Formula & Space group & Case & Theory & Result & measured \\
\hline
ZnN2F2 & C2/m & P = 1 GPa & vdW-DF2 & lowest optical phonon frequency at Γ (imaginary shown as negative) 67.17 1/cm & - \\
Sc4Sb3Se & Pm-3m & - & DFT (LDA) & lowest optical phonon frequency at Γ (imaginary shown as negative) 71.28 1/cm & - \\
TaMoZn4 & F-43m & - & DFT-PBEsol & lowest optical phonon frequency at Γ (imaginary shown as negative) 104.5 1/cm; EPC constant λ 0.318; mean free path l_e of conduction electrons at room temperature 5.332 nm & - \\
SiC & Pmm2 & - & DFT-r2SCAN & lowest optical phonon frequency at Γ (imaginary shown as negative) 238.4 1/cm; lattice thermal conductivity at room temperature, averaged over x, y and z 155.5 W m⁻¹ K⁻¹; κ_l,avg (300 K, no isotope scattering) 165.3 W m⁻¹ K⁻¹ & SiC (6H, P63mc): thermal conductivity 4.9 W/(cm K) (293 K, doping 1e17 cm-3) \\
BaSrHf3Se8 & Cm & on the lattice of BaSrHf3S8 & DFT-HSE06 & lowest optical phonon frequency at Γ (imaginary shown as negative) 46.02 1/cm & - \\
Sr3Ag2Cu2P4 & P-3m1 & - & PET-OMat-S (machine-learned potential) & lowest optical phonon frequency at Γ (imaginary shown as negative) 36.32 1/cm & - \\
Cd2Al2S2Se3 & P-3m1 & at the lattice parameters of Mg2Al2S2Se3 & r2SCAN+D3(BJ) & lowest optical phonon frequency at Γ (imaginary shown as negative) 40.31 1/cm & - \\
In5AlP6 & P3m1 & - & PET-OMAD-S (machine-learned potential) & lowest optical phonon frequency at Γ (imaginary shown as negative) 34.05 1/cm; lattice thermal conductivity at room temperature, averaged over x, y and z 29.00 W m⁻¹ K⁻¹; lattice thermal conductivity perpendicular to the c axis at room temperature 31.59 W m⁻¹ K⁻¹; c-axis lattice thermal conductivity at room temperature 23.84 W m⁻¹ K⁻¹; κ_l,avg (300 K, no isotope scattering) 29.13 W m⁻¹ K⁻¹ & - \\
K2CaMgAs2 & P-4m2 & - & DFT-r2SCAN & lowest optical phonon frequency at Γ (imaginary shown as negative) 77.52 1/cm; lattice thermal conductivity at room temperature, averaged over x, y and z 1.720 W m⁻¹ K⁻¹; lattice thermal conductivity perpendicular to the c axis at room temperature 1.964 W m⁻¹ K⁻¹; c-axis lattice thermal conductivity at room temperature 1.230 W m⁻¹ K⁻¹; κ_l,avg (300 K, no isotope scattering) 1.731 W m⁻¹ K⁻¹ & - \\
V2Fe & Fddd & - & DFT-r2SCAN & lowest optical phonon frequency at Γ (imaginary shown as negative) 101.3 1/cm & - \\
PbZnSn2Sb4 & I-4 & P = 4.5 GPa & DFT-PBEsol & lowest optical phonon frequency at Γ (imaginary shown as negative) -31.69 1/cm & - \\
AgCdInS3 & Cm & - & DFT-PBEsol & lowest optical phonon frequency at Γ (imaginary shown as negative) 34.91 1/cm & - \\
Cu2CdSiSSe3 & Cm & +1.6% [100] uniaxial strain & PET-MAD-S 1.6+D3(BJ) (machine-learned potential) & lowest optical phonon frequency at Γ (imaginary shown as negative) 43.45 1/cm & - \\
MgSiPSb & I212121 & - & BEEF-vdW & lowest optical phonon frequency at Γ (imaginary shown as negative) 78.21 1/cm & - \\
Li2H4O2BrI & Pmm2 & - & r2SCAN+D3(BJ) & lowest optical phonon frequency at Γ (imaginary shown as negative) 46.72 1/cm; average electronic part of the relative permittivity 3.026; direction-averaged n(0) 1.740 & - \\
SbTaO4 & I41/a & - & DFT-r2SCAN & lowest optical phonon frequency at Γ (imaginary shown as negative) -111.3 1/cm; average electronic part of the relative permittivity 6.443; direction-averaged n(0) 2.538; refractive index difference n_e − n_o -0.176 & SbTaO4 (stibiotantalite, Pna21): refractive index 2.374 (at 589 nm, least principal value, natural mineral), size of the birefringence 0.08 (single crystal, at 589 nm) \\
Ga3As2Sb & Cmc21 & - & DFT-PBEsol & lowest optical phonon frequency at Γ (imaginary shown as negative) 39.14 1/cm; lattice thermal conductivity at room temperature, averaged over x, y and z 15.69 W m⁻¹ K⁻¹; κ_l,avg (300 K, no isotope scattering) 15.91 W m⁻¹ K⁻¹ & - \\
wurtzite magnesium telluride & - & -3% [11-20] uniaxial strain, lateral dimensions fixed & DFT-r2SCAN & lowest optical phonon frequency at Γ (imaginary shown as negative) 37.93 1/cm; average electronic part of the relative permittivity 4.977; direction-averaged n(0) 2.231 & - \\
RuRh3 & Pmmm & - & PET-MAD-S 1.6 (machine-learned potential) & lowest optical phonon frequency at Γ (imaginary shown as negative) 139.8 1/cm & - \\
CsNS3 & R3m & - & DFT-PBEsol & lowest optical phonon frequency at Γ (imaginary shown as negative) 67.19 1/cm & - \\
Sc2ZrPt3 & Immm & - & DFT-r2SCAN & lowest optical phonon frequency at Γ (imaginary shown as negative) 67.55 1/cm & - \\
NaFeO6Br & P312 & - & LDA+U & lowest optical phonon frequency at Γ (imaginary shown as negative) 180.1 1/cm & - \\
α-quartz silicon dioxide & - & - & DFT-r2SCAN & lowest optical phonon frequency at Γ (imaginary shown as negative) 129.8 1/cm; lattice thermal conductivity at room temperature, averaged over x, y and z 7.169 W m⁻¹ K⁻¹; lattice thermal conductivity perpendicular to the c axis at room temperature 5.591 W m⁻¹ K⁻¹; c-axis lattice thermal conductivity at room temperature 10.32 W m⁻¹ K⁻¹; κ_l,avg (300 K, no isotope scattering) 7.186 W m⁻¹ K⁻¹ & thermal conductivity 7.69 W/(m K) (quartz), thermal conductivity 6.2 W/(m K) (low quartz, single crystal, in the basal plane, 298 K), thermal conductivity 10.4 W/(m K) (low quartz, single crystal, along c, 298 K) \\
Mg3Hf2 & R-3m & - & SevenNet-l3i5 (machine-learned potential) & lowest optical phonon frequency at Γ (imaginary shown as negative) 43.68 1/cm & - \\
TaPd5 & Cmmm & +2.4% biaxial strain in the (010) plane & DFT-r2SCAN & lowest optical phonon frequency at Γ (imaginary shown as negative) 85.21 1/cm & - \\
sodium tetrahydrogallate & Cmcm & - & r2SCAN+D3(BJ) & lowest optical phonon frequency at Γ (imaginary shown as negative) 33.70 1/cm; average electronic part of the relative permittivity 2.853; direction-averaged n(0) 1.689 & - \\
NbNiSn & F-43m & P = 1.5 GPa & DFT-PBEsol & lowest optical phonon frequency at Γ (imaginary shown as negative) 198.4 1/cm & - \\
B4P2AsSb & Amm2 & - & DFT-r2SCAN & lowest optical phonon frequency at Γ (imaginary shown as negative) 120.3 1/cm; lattice thermal conductivity at room temperature, averaged over x, y and z 187.3 W m⁻¹ K⁻¹; κ_l,avg (300 K, no isotope scattering) 219.0 W m⁻¹ K⁻¹ & - \\
CsSrP & P4/nmm & - & DFT-PBEsol & lowest optical phonon frequency at Γ (imaginary shown as negative) 32.32 1/cm; average electronic part of the relative permittivity 6.144; direction-averaged n(0) 2.479 & - \\
Ni2Al & Cmc21 & - & DFT-r2SCAN & lowest optical phonon frequency at Γ (imaginary shown as negative) 80.04 1/cm & - \\
Pb3SnSeTe3 & P4/mmm & ε_biax = +1% in the (001) plane & GAM & lowest optical phonon frequency at Γ (imaginary shown as negative) -76.74 1/cm & - \\
InGa3P2Sb2 & P3m1 & (0001) plane strained biaxially by +3%, remaining dimensions unchanged & DFT-r2SCAN & lowest optical phonon frequency at Γ (imaginary shown as negative) 41.09 1/cm & - \\